Computed values

compound, space group, method, magnetic anisotropy constant K [MJ/m³], MAE [meV per magnetic atom]
MgMnO2, Fd-3m, r2SCAN+SOC, 0.28, 0.071